Simulation summary

According to optB88-vdW, Ra4TeSeF4 (space group No. 65) has a calculated E_gap of 2.45 eV. At the GW (G₀W₀@HSE06) level, Ba2LaTaSe6 (space group No. 148) shows a calculated E_gap of 1.59 eV. According to HISS+SOC, eta-AuSn4 (space group No. 68) (biaxial ε_∥ = -0.8%, (010) plane) has a calculated E_gap of 0.00 eV. As measured, unstrained ZnIn2Se4 (phase not stated) has a band gap of 1.82 eV (one of three discrepant reported values). At the HSEsol level, ZnIn2Se4 (space group No. 160) (cell parameters taken from ZnIn2S4) shows a calculated E_gap of 1.17 eV. According to DFT (r2SCAN), Ba4SeTe3 (space group No. 47) (under 1.5 GPa) has a calculated E_gap of 1.93 eV. According to PBE0, BeCd2ZnTe4 (space group No. 160) has a calculated E_gap of 2.54 eV. At the optB86b-vdW level, Sc2AlN3 (space group No. 139) shows a calculated E_gap of 0.26 eV. At the DFT-LDA level, AgBS2 (space group No. 122) (biaxial ε_∥ = -3%, (001) plane) shows a calculated E_gap of 1.90 eV. According to hybrid DFT (HSE06), Ba4PtP (space group P2/m) (-1% biaxial strain in the (010) plane) has a calculated E_gap of 0.00 eV. According to DFT-LDA, CdHgTe2 (space group No. 160) has a calculated E_gap of 0.00 eV. According to DFT (r2SCAN), La2AgAuIn2Ga4 (space group No. 5) (biaxial ε_∥ = -1.6%, (001) plane) has a calculated E_gap of 0.00 eV. According to LAK, SrTiPt2Ga (space group No. 119) (biaxial ε_∥ = -1.5%, (001) plane) has a calculated E_gap of 0.00 eV.